gallium telluride, isolated sheet / PBE+D3(BJ) / theoretical energy band gap: 1.58 eV
WMo2C3 (Cm), (010) facet, 4.3 Å thick film / PBEsol / DOS within ~0.2 eV of EF: 0.717 states/eV per atom
PbCa2F6 (P-3m1), (10-10) facet, 6.8 Å thick film / PBEsol / avg. NN distance rNN: 2.232 angstrom / slab thickness d between the centres of the outermost atoms: 5.838 angstrom / minimum interatomic distance: 2.090 angstrom
ordered WS1.5Se0.5 (Pmn2_1), isolated sheet, 1 ML / r²SCAN+rVV10 (remark: doubtful) / ionization energy: 5.94 eV
SnGeSSe3, isolated sheet / PBEsol+D3 (remark: doubtful) / ionization energy: 5.67 eV
VAl (P4/mmm), (110) facet, 11.3 Å thick film / PET-MAD-S 1.6 (machine-learned potential) / γ_surf: 1.92 J m⁻²
In5GaN6 (P31m), In-site Sn (SnIn) (site 2 of 2), on 1 of 15 sublattice sites / PBEsol / ΔE_sub: 0.28 eV
ordered Ge0.125Si0.875 (Cmm2), (010) facet, H-passivated thin film, t = 9.5 Å / LDA (remark: doubtful: it includes the strain energy of another functional's geometry) / surface formation energy with respect to the bulk and H2 molecules: 0.235 J m⁻²
Mn3Ga (P63/mmc), (0001) surface, 8.1 Å film / LDA / DOS within ~0.2 eV of EF: 1.246 states/eV per atom / spin polarization ratio near the Fermi energy: 10.08 % / maximum local spin moment: 0.500 Bohr magnetons
ordered WS1.2Se0.8 (Cm), isolated sheet, 1 ML / PBE+D3(BJ) / theoretical energy band gap: 1.82 eV
HfTi2N3 (I4/mmm), neutral N vacancy (next to 1 Hf and 5 Ti), 30-atom cell, from the pure elements / PBEsol / defect formation energy: 3.20 eV
LiCdO2 (R-3m), (11-20) facet, 6.4 Å thick film / vdW-DF-C09 / electron work function: 5.52 eV
In3GaAlSb5 (Cm), In-site Cd (CdIn) (site 1 of 3), on 1 of 9 sublattice sites / LDA / theoretical ε(lowest unoccupied) − ε(highest occupied): 0.000 eV
Nb2Mo2Se6TeS (P3m1) / PBE+D3(BJ) (remark: doubtful: the cell and its end members may not have kept one structure) / enthalpy of mixing ΔH_mix from the P3m1 end members NbMoSe3Te and NbMoSe3S: 2.412 meV/atom
PbTe, (010) film, about 8 Å thick / WC / CBM depth below vacuum: 4.18 eV
Ge3Si (P3m1) / PBEsol / lattice parameter a: 3.959 angstrom / lattice parameter c: 6.526 angstrom / calculated density: 4.610 g/cc / avg. NN distance rNN: 2.423 angstrom / minimum interatomic distance excluding H atoms: 2.417 angstrom